Computed values

Task: estimate the r2SCAN result for ScRh3Sn2 (space group No. 164).
Answer: elongation ratio of the Wulff shape 1, flatness of the equilibrium crystal habit 1.142, relative area of the most exposed facet family in the Wulff construction 49 %, average surface energy γ_avg of the Wulff particle 1.02 J/m^2, formation energy at a particle size of 5 nm -0.590 eV per atom and Wulff shape sphericity Ψ 0.91

Q: What does r2SCAN give for Ba2YMn3O8 (space group No. 123)?
A: The elongation ratio of the Wulff shape is 1, the flatness of the equilibrium crystal habit is 1.41, the average surface energy γ_avg of the Wulff particle is 1.05 J/m^2 and the formation energy at a particle size of 5 nm is -2.631 eV per atom.

Q: What does r2SCAN give for CrP4 (space group No. 15)?
A: The elongation ratio of the Wulff shape is 1.22, the flatness of the equilibrium crystal habit is 1.189, the relative area of the most exposed facet family in the Wulff construction is 46 %, the average surface energy γ_avg of the Wulff particle is 0.70 J/m^2 and the formation energy at a particle size of 5 nm is -0.215 eV per atom.

Q: What does r2SCAN+rVV10 give for K2ZnS2 (space group No. 72)?
A: The elongation ratio of the Wulff shape is 1.31, the flatness of the equilibrium crystal habit is 1.21, the relative area of the most exposed facet family in the Wulff construction is 32 %, the average surface energy γ_avg of the Wulff particle is 0.402 J/m^2, the formation energy at a particle size of 5 nm is -1.187 eV per atom and the Wulff shape sphericity Ψ is 0.90.

Q: What does r2SCAN+rVV10 give for BaN2 (space group No. 15)?
A: The elongation ratio of the Wulff shape is 1, the flatness of the equilibrium crystal habit is 1.13, the relative area of the most exposed facet family in the Wulff construction is 63 %, the average surface energy γ_avg of the Wulff particle is 0.56 J/m^2 and the formation energy at a particle size of 5 nm is -0.665 eV per atom.

Task: estimate the r2SCAN result for Ca2RuO4 (space group No. 61).
Answer: elongation ratio of the Wulff shape 1.02, flatness of the equilibrium crystal habit 1.25, relative area of the most exposed facet family in the Wulff construction 40 %, average surface energy γ_avg of the Wulff particle 1.058 J/m^2 and formation energy at a particle size of 5 nm -2.265 eV per atom

Task: estimate the r2SCAN+rVV10 result for Cs4Ga2Se5 (space group No. 2).
Answer: elongation ratio of the Wulff shape 1.341, flatness of the equilibrium crystal habit 1.45, relative area of the most exposed facet family in the Wulff construction 33 %, average surface energy γ_avg of the Wulff particle 0.26 J/m^2, formation energy at a particle size of 5 nm -1.182 eV per atom and Wulff shape sphericity Ψ 0.86

Q: What does r2SCAN give for TaMoB2 (space group Amm2)?
A: The elongation ratio of the Wulff shape is 1.02, the flatness of the equilibrium crystal habit is 1.001, the relative area of the most exposed facet family in the Wulff construction is 54 %, the average surface energy γ_avg of the Wulff particle is 3.00 J/m^2, the formation energy at a particle size of 5 nm is -0.450 eV per atom and the Wulff shape sphericity Ψ is 0.93.

Q: What does r2SCAN+rVV10 give for Lu3Co2Ga3 (space group No. 63)?
A: The elongation ratio of the Wulff shape is 1.09, the flatness of the equilibrium crystal habit is 1.17, the relative area of the most exposed facet family in the Wulff construction is 21 %, the average surface energy γ_avg of the Wulff particle is 1.64 J/m^2, the formation energy at a particle size of 5 nm is -0.278 eV per atom and the Wulff shape sphericity Ψ is 0.94.

Task: estimate the r2SCAN result for ScZn2 (space group No. 194).
Answer: elongation ratio of the Wulff shape 1.05, flatness of the equilibrium crystal habit 1, relative area of the most exposed facet family in the Wulff construction 39 %, average surface energy γ_avg of the Wulff particle 1.42 J/m^2, formation energy at a particle size of 5 nm -0.207 eV per atom and Wulff shape sphericity Ψ 0.97

Q: What does r2SCAN+rVV10 give for pyrochlore Gd2Hf2O7 (remark: with most of the surface rearranged)?
A: The elongation ratio of the Wulff shape is 1, the flatness of the equilibrium crystal habit is 1, the average surface energy γ_avg of the Wulff particle is 1.54 J/m^2, the formation energy at a particle size of 5 nm is -3.693 eV per atom and the Wulff shape sphericity Ψ is 0.927.

Task: estimate the r2SCAN+rVV10 result for Al4Sb3As (space group No. 121).
Answer: elongation ratio of the Wulff shape 1.02, flatness of the equilibrium crystal habit 1, relative area of the most exposed facet family in the Wulff construction 58 %, average surface energy γ_avg of the Wulff particle 0.813 J/m^2, formation energy at a particle size of 5 nm -0.135 eV per atom and Wulff shape sphericity Ψ 0.93

Q: What does r2SCAN give for Pd3As (space group No. 82)?
A: The elongation ratio of the Wulff shape is 1.21, the flatness of the equilibrium crystal habit is 1, the relative area of the most exposed facet family in the Wulff construction is 43 %, the average surface energy γ_avg of the Wulff particle is 1.13 J/m^2, the formation energy at a particle size of 5 nm is -0.231 eV per atom and the Wulff shape sphericity Ψ is 0.94.

Task: estimate the r2SCAN result for YScS2 (space group No. 166).
Answer: elongation ratio of the Wulff shape 1, flatness of the equilibrium crystal habit 1, relative area of the most exposed facet family in the Wulff construction 100 %, average surface energy γ_avg of the Wulff particle 0.62 J/m^2, formation energy at a particle size of 5 nm -2.061 eV per atom and Wulff shape sphericity Ψ 0.81

Q: What does r2SCAN+rVV10 give for CuGeAsSe (space group R3m)?
A: The elongation ratio of the Wulff shape is 1, the flatness of the equilibrium crystal habit is 1.23, the relative area of the most exposed facet family in the Wulff construction is 33 %, the average surface energy γ_avg of the Wulff particle is 0.656 J/m^2, the formation energy at a particle size of 5 nm is -0.068 eV per atom and the Wulff shape sphericity Ψ is 0.93.

Task: estimate the r2SCAN result for Li2SmAu3 (space group P63/mmc).
Answer: elongation ratio of the Wulff shape 1, flatness of the equilibrium crystal habit 1.094, relative area of the most exposed facet family in the Wulff construction 27 %, average surface energy γ_avg of the Wulff particle 0.90 J/m^2, formation energy at a particle size of 5 nm -0.544 eV per atom and Wulff shape sphericity Ψ 0.97